PET-MAD-S 1.6+D3(BJ) (machine-learned potential) gives Mg_In in monoclinic yttrium scandium indium nitride (Y₂ScInN₄) (space group C2/m) (1 in 4) a substitution energy E_sub of -1.30 eV.
r2SCAN-L predicts that Ge_Si (next to 8 Mo and 2 Si) in tetragonal pentamolybdenum trisilicide (space group I4/mcm) (1 in 18) (remark: doubtful: it includes the strain energy of another functional's geometry) has a substitution energy E_sub of 0.93 eV.
optPBE-vdW gives Al_Ge (site 2 of 5) in trigonal Ge5 Si1 Sn6 (space group P3m1) (1 in 15) (remark: doubtful: it includes the strain energy of another functional's geometry) a substitution energy E_sub of -0.49 eV.
r2SCAN meta-GGA predicts that Re_Mn in tetragonal strontium manganese phosphide (SrMnP) (space group P4/nmm) (1 in 8) (remark: doubtful) has a substitution energy E_sub of -0.49 eV.
rVV10 predicts that Sb_S (site 2 of 3) in trigonal Hf3 S3 Se7 Sn2 (space group P3m1) (1 in 9) has a substitution energy E_sub of 3.22 eV.
DFT (PBEsol) gives Sc_Ti in hexagonal titanium monosulfide (TiS) (space group P6₃/mmc) (1 in 18) a substitution energy E_sub of -0.39 eV.
OFR2 predicts that As_Sn in hexagonal titanium tin nitride (Ti₂SnN) (space group P6₃/mmc) (1 in 8) (remark: doubtful: it includes the strain energy of another functional's geometry) has a substitution energy E_sub of -0.26 eV.
PET-OMat-S (machine-learned potential) gives W_Ta in tetragonal TaPd intermetallic (space group P4/nmm) (1 in 16) a substitution energy E_sub of 0.98 eV.
r2SCAN meta-GGA predicts that Br_Te in tetragonal cesium sodium lithium telluride (Cs₂NaLiTe₂) (space group P4̄m2) (1 in 8) has a substitution energy E_sub of 0.70 eV.
DFT (PBEsol) gives Ag_Au (site 1 of 3) in rhombohedral Ca₃Au₄ intermetallic (space group R3̄) (1 in 16) a substitution energy E_sub of 0.82 eV.
DFT-LDA gives Pd_Co in tetragonal Ti₂CoGa intermetallic (space group P4/mmm) (1 in 8) (remark: doubtful: it includes the strain energy of another functional's geometry) a substitution energy E_sub of -0.09 eV.
optB88-vdW gives Mn_Zn (site 3 of 4) in orthorhombic magnesium zinc oxide (MgZn₂O₃) (space group Amm2) (1 in 8) (remark: doubtful: it includes the strain energy of another functional's geometry) a substitution energy E_sub of 0.27 eV.